First-principles data

Task: estimate the LDA result for the (10-11) surface of CrV4 (R-3m) (3.4 Å thick film).
Answer: density of states N(E) averaged over approximately E_F ± 0.2 eV 1.368 states/eV per atom